First-principles data

At the r²SCAN level, Mn3Co in I4/mmm shows a n(Mn 3d) per atom summed over filled states of 5.6, a Mn 3d-band center vs. EF (occupied states) of -3.27 eV, a n(Co 3d) per atom summed over filled states of 7.9 and a Co 3d-band center vs. EF (occupied states) of -2.21 eV.

At the r²SCAN level, YAg7Zn5 in Imm2 shows an optical absorption per unit volume of a small spherical particle in water between 400 and 700 nm of 23 μm²/μm³ and an optical absorption per unit volume of a small spherical particle in water between 700 and 1350 nm of 2.4 μm²/μm³.

According to r²SCAN, CaCoRuSi2 in I-4m2 has an electric field gradient Vzz at Ca of -2.68 ×10²¹ V/m², a ηQ(Ca) of 0.00, a Ca quadrupolar coupling magnitude of 2.65 MHz, a highest-frequency Ca NQR line of 0.567 MHz, an electric field gradient Vzz at Co of -0.31 ×10²¹ V/m² and a ηQ(Co) of 0.00.

At the r2SCAN+rVV10 level, V2CTe2 in R-3m shows a V-3d N(EF) per eV per V atom of 0.79, a C-2p N(EF) per eV per C atom of 0.036, a Te-5s N(EF) per eV per Te atom of 0.007 and a Te-5p N(EF) per eV per Te atom of 0.21.

At the r²SCAN level, Ca2IrGe2 in P4/mbm shows a n(Ir 5d) per atom summed over filled states of 8.3, an Ir 5d-band center vs. EF (occupied states) of -2.23 eV, a n(Ge 4s) per atom summed over filled states of 1.5, a Ge 4s-band center vs. EF (occupied states) of -8.55 eV, a n(Ge 4p) per atom summed over filled states of 3.4 and a Ge 4p-band center vs. EF (occupied states) of -2.54 eV.

At the r²SCAN level, HfTiNi4Al2 in P-6m2 (remark: metallic, and in good metals electrons carry most of the heat) shows a K/G of 2.40, a longitudinal sound velocity of 5.80 km s⁻¹, a transverse speed of sound of 3.00 km s⁻¹, an average elastic wave velocity vm of 3.36 km s⁻¹, a TD of 419 K and a minimum lattice thermal conductivity κ_min of 1.2 W/(m K).

According to r²SCAN, PbTiS3 in Pnma has a theoretical energy band gap of 0.8 eV.

At the HSE06 level, C4H20MnN4Te2 in C2/c shows a theoretical energy band gap of 2.3 eV.

According to r2SCAN+rVV10, Rb3PaS4 in Cmmm has an electric field gradient Vzz at Pa of 31.2 ×10²¹ V/m² and a ηQ(Pa) of 0.97.

According to r²SCAN, Sc2AgIn3 in Pmm2 has a volume of 22 Å3/atom.

At the r²SCAN level, Ni6Pt2Ge in C2/m shows a density of states at the Fermi energy including spin-orbit interaction of 0.92 per eV per atom.

According to HSE06, Sr2ZrVO6 in P21/c has a size of the largest magnetic moment inside any vanadium atomic sphere of 0.79 μ_B.

According to r2SCAN+U, Mn2ScO4 in Imma has a modulus of rigidity of 46.1 GPa, an E-modulus of 125 GPa, a Poisson ratio of 0.36, a theoretical density of 4.41 g/cm3, a hydrostatic bulk modulus of 145 GPa and an elastic anisotropy index Aᵁ of 2.7.

At the r²SCAN level, Li3AmO4 in I4/mmm shows a hole effective mass in the ab plane of 7.6 m_e and a hole mass parallel to the c-axis of 12 m_e.

According to r²SCAN, Y2RhPtGa4 in Amm2 has a spectral width of the hyperbolic regime of 0.00 eV and a mean ε2 over 800–2500 nm (interband only, no Drude term) of 23.

According to r²SCAN, CuMnS2 in I-42d has a theoretical energy band gap of 0.0 eV.

According to r2SCAN shifted to the HSE06 gap, Ba2LaZn2TaO8 in P4/mmm has a refractive index at 589 nm (E ⊥ c) of 2.12 and a refractive index along the c axis at 589 nm of 2.15.

According to r²SCAN, BaAg2CuF8 in I-4 has a shortest Cu–F bond length of 1.90 Å, a shortest Ag–F bond length of 1.94 Å and a shortest Ba–F bond length of 2.67 Å.

According to r2SCAN+rVV10, CsHgInI4 in P2_1/m has a distance to the convex hull of 57 meV per atom, a crystal binding energy relative to isolated atoms of 2.28 eV atom⁻¹, a theoretical density of 5.00 g/cm3 and a SOC-corrected formation energy of -0.828 eV atom⁻¹.

According to r²SCAN, Ba2PtGe in Amm2 has an unscreened Drude ħω_p of 2.26 eV, a lowest of the three principal unscreened plasma energies of 1.16 eV, a lowest-energy plasmon of 8.90 eV, a solar absorptance αs (opaque) of 58 %, a visible transmittance T_vis at a film thickness of 10 nm of 39 % and a spectral width of the hyperbolic regime of 0.00 eV.

At the r²SCAN level, Ti6Ga2Al in P-62m shows a density of electronic states at εF of 0.76 per eV per atom.

According to r²SCAN, Zr2AuP in R-3m has an average Bader charge of Zr of 1.69 e, an average Bader charge of Au of -1.52 e and an average Bader charge of P of -1.87 e.

According to r²SCAN, Ho2Zn17 in R-3m has a compression modulus of 97 GPa.

According to r²SCAN, HfZr2Ni4As4 in Pm has an enthalpy of formation of -0.8 eV atom⁻¹.